First-principles data

## vapor-phase oxidative addition (OA) step PtCl2(CO) + N2H4 → Pt(NH2)2Cl2(CO)
ωB97M-V//ωB97X-D3(BJ) results
remark: this method missed its lab check on activation energies; spin-contaminated
activation enthalpy at 298 K (from separated reactants, singlet path): 53.9 kJ/mol

## the gas-phase reaction Al(CH2CHCH2)Cl2 → AlHCl2 + CH2CCH2
CCSD(T)//PBE0-D3(BJ) results
remark: the same calculation in ωB97M-V missed its lab check on main-group barriers; a bond opens before this saddle, over an unknown barrier
activation enthalpy at 298 K (one step): 194.2 kJ/mol

## gas-phase reaction SiCl(CH3)3 + B(OH)(OSiH3)2 → Si(CH3)3(OB(OSiH3)2) + HCl, second reactant: a molecular model of boron's hydroxyl; surface modeled: silica
ωB97M-V//ωB97X-D3(BJ) results
remark: not checked against measurements
activation enthalpy at 298 K (from separated reactants, singlet path): 119.9 kJ/mol

## gas-phase reaction CH2CHCHCCCH2 → CH2CHCCCCH + H2
ωB97M(2)//PBE0-D3(BJ) results
remark: the same calculation in ωB97M-V missed its lab check on main-group barriers
activation enthalpy at 298 K (one step): 341.6 kJ/mol

## gas-phase abstraction Mo(N(CH3)2)4 + OH → Mo(CH3NCH2)(N(CH3)2)3 + H2O
PBE0-D3(BJ)//ωB97X-D3(BJ) results
remark: the same calculation in ωB97M-V missed its lab check on activation energies; spin-contaminated; part of the path wasn't followed, so the barrier may be higher
activation enthalpy at 298 K (from separated reactants, doublet path): -158.1 kJ/mol

## gas-phase reaction AlMe2(vinyl) → AlHMe2 + C2H2
ωB97M-V//PBE0-D3(BJ) results
remark: not checked against measurements
activation enthalpy at 298 K (one step): 191.9 kJ/mol
Gibbs energy of activation at 298 K and 1 bar (one step): 197 kJ/mol
Gibbs energy of activation at 500 K and 1 bar (one step): 198 kJ/mol
Gibbs energy of activation at 700 K and 1 bar (one step): 198 kJ/mol

## the gas-phase reaction GaCl2(NEt2) → GaHCl2 + EtN=CHMe
ωB97M-V//PBE0-D3(BJ) results
remark: not checked against measurements
activation enthalpy at 298 K (one step): 158.9 kJ/mol
Gibbs energy of activation at 298 K and 1 bar (one step): 162 kJ/mol
Gibbs energy of activation at 500 K and 1 bar (one step): 162 kJ/mol
Gibbs energy of activation at 700 K and 1 bar (one step): 162 kJ/mol

## gas-phase reaction Al(CH3CH(CH2)CH3)2(MeCp) → Al(CH3CH(CH2)CH3)(MeCp)(CH3) + CH3CHCH2
optB88-vdW//PBE0-D3(BJ) results
remark: the same calculation in ωB97M-V missed its lab check on main-group barriers; a bond opens before this saddle, over an unknown barrier
activation enthalpy at 298 K (one step): 143.4 kJ/mol

## gas-phase reaction Ge2H6 + H2O → GeH2(GeH3)(OH) + H2
PBE0-D3(BJ) results
remark: not checked against measurements; the barrier from the reactants' complex may be much higher
activation enthalpy at 298 K (one step, from separated reactants): 187.8 kJ/mol
activation entropy at 298 K and 1 bar (one step, from separated reactants): -125 J/(mol K)

## gas-phase ligand exchange between Ni(CH2CHCH2)Cp and SiH2Cl2 to form NiHCp and SiHCl2CH2CHCH2
PBE0-D3(BJ)//ωB97X-D3(BJ) results
remark: not checked against measurements; the saddle lies below the separated products
activation enthalpy at 298 K (from separated reactants, triplet path): 57.3 kJ/mol

## gas-phase reaction Ta(NtBu)H(NEtMe)2 → Ta(NtBu)(NEtMe) + HNEtMe
ωB97M-V//PBE0-D3(BJ) results
remark: not checked against measurements; the saddle lies below the separated products
activation enthalpy at 298 K (one step): 246.4 kJ/mol
Gibbs energy of activation at 298 K and 1 bar (one step): 250 kJ/mol
Gibbs energy of activation at 500 K and 1 bar (one step): 252 kJ/mol
Gibbs energy of activation at 700 K and 1 bar (one step): 255 kJ/mol

## the gas-phase reaction Ti(NEt2)4 + HF → TiF(NEt2)3 + HNEt2
ωB97M(2)//PBE0-D3(BJ) results
remark: not checked against measurements; the reactants first form a complex; the barrier from the reactants' complex may be much higher
activation enthalpy at 298 K (one step, from separated reactants): -43.9 kJ/mol